Computed values

Q: What does RPBE give for WSi2 (I4/mmm) (C11b structure, in biaxial tension in (110), equal strains in the plane, free along its normal) (remark: past the first instability in r2SCAN)?
A: The mean in-plane true stress σ∥ (biaxial ε = 10%) is 30.1 GPa, the mean in-plane true stress σ∥ (biaxial ε = 12%) is 31.9 GPa, the mean in-plane true stress σ∥ (biaxial ε = 14%) is 32.7 GPa, the mean in-plane true stress σ∥ (biaxial ε = 16%) is 32.7 GPa and the mean in-plane true stress σ∥ (biaxial ε = 18%) is 31.0 GPa.

Task: estimate the RPBE result for Rh (elemental rhodium) (Fm-3m) (stretched equally in all directions within (110), thickness unconstrained).
Answer: mean in-plane true stress σ∥ (biaxial ε = 0.8%) 3.90 GPa, mean in-plane true stress σ∥ (biaxial ε = 2%) 9.23 GPa, mean in-plane true stress σ∥ (biaxial ε = 4%) 16.7 GPa, mean in-plane true stress σ∥ (biaxial ε = 6%) 22.4 GPa and mean in-plane true stress σ∥ (biaxial ε = 8%) 26.7 GPa

Task: estimate the RPBE result for Ru (elemental ruthenium) (P6_3/mmc) (stretched equally in all directions within (10-10), thickness unconstrained) (remark: past the first instability in r2SCAN).
Answer: mean in-plane true stress σ∥ (biaxial ε = 15%) 38.2 GPa and mean in-plane true stress σ∥ (biaxial ε = 16%) 36.3 GPa

Q: What does RPBE give for W (wolfram) (Im-3m) (stretched equally in all directions within (111), thickness unconstrained)?
A: The mean in-plane true stress σ∥ (biaxial ε = 0.8%) is 4.06 GPa, the mean in-plane true stress σ∥ (biaxial ε = 2%) is 9.84 GPa, the mean in-plane true stress σ∥ (biaxial ε = 4%) is 18.6 GPa, the mean in-plane true stress σ∥ (biaxial ε = 6%) is 26.3 GPa, the mean in-plane true stress σ∥ (biaxial ε = 8%) is 32.7 GPa and the mean in-plane true stress σ∥ (biaxial ε = 10%) is 37.8 GPa.

Task: estimate the PBEsol result for GaN (gallium mononitride) (P6_3mc) (hexagonal wurtzite, stretched by the same strain along both axes in (11-20), thickness unconstrained).
Answer: mean in-plane true stress σ∥ (biaxial ε = 12%) 31.6 GPa

Task: estimate the RPBE result for LiNbO3 (R3c) (LiNbO3-type structure, in biaxial tension in (0001), equal strains in the plane, free along its normal) (remark: past the first instability in r2SCAN).
Answer: mean in-plane true stress σ∥ (biaxial ε = 6%) 7.02 GPa, mean in-plane true stress σ∥ (biaxial ε = 8%) 7.14 GPa, mean in-plane true stress σ∥ (biaxial ε = 9%) 6.98 GPa, mean in-plane true stress σ∥ (biaxial ε = 10%) 7.04 GPa and mean in-plane true stress σ∥ (biaxial ε = 12%) 10.3 GPa

Q: What does r2SCAN give for SiO2 (silicon(IV) oxide) (P3_121) (low-quartz structure, stretched by the same strain along both in-plane axes of (0001), thickness free to change)?
A: The mean in-plane true stress σ∥ (biaxial ε = 14%) is 16.2 GPa, the mean in-plane true stress σ∥ (biaxial ε = 16%) is 18.9 GPa, the mean in-plane true stress σ∥ (biaxial ε = 18%) is 21.8 GPa, the mean in-plane true stress σ∥ (biaxial ε = 20%) is 24.6 GPa, the mean in-plane true stress σ∥ (biaxial ε = 22%) is 27.5 GPa and the mean in-plane true stress σ∥ (biaxial ε = 24%) is 30.8 GPa.

Q: What does PBEsol give for Ge (germanium) (Fd-3m) (stretched equally in all directions within (100), thickness unconstrained)?
A: The mean in-plane true stress σ∥ (biaxial ε = 12%) is 8.24 GPa, the mean in-plane true stress σ∥ (biaxial ε = 14%) is 8.34 GPa, the mean in-plane true stress σ∥ (biaxial ε = 15%) is 8.36 GPa, the mean in-plane true stress σ∥ (biaxial ε = 15.3%) is 8.37 GPa, the mean in-plane true stress σ∥ (biaxial ε = 15.5%) is 8.33 GPa and the mean in-plane true stress σ∥ (biaxial ε = 15.8%) is 8.17 GPa.

Task: estimate the RPBE result for Al2O3 (aluminum(III) oxide) (R-3c) (α-Al2O3 structure type, biaxial tension, εxx = εyy, σzz = 0, z ⊥ (10-10)) (remark: past the peak, where the crystal may have given way; past the first instability in r2SCAN).
Answer: mean in-plane true stress σ∥ (biaxial ε = 9.2%) 25.0 GPa

Task: estimate the RPBE result for Mo (Im-3m) (in biaxial tension in (110), equal strains in the plane, free along its normal).
Answer: mean in-plane true stress σ∥ (biaxial ε = 0.8%) 3.15 GPa, mean in-plane true stress σ∥ (biaxial ε = 2%) 7.44 GPa, mean in-plane true stress σ∥ (biaxial ε = 4%) 13.3 GPa, mean in-plane true stress σ∥ (biaxial ε = 6%) 17.7 GPa, mean in-plane true stress σ∥ (biaxial ε = 8%) 20.5 GPa and mean in-plane true stress σ∥ (biaxial ε = 9%) 21.2 GPa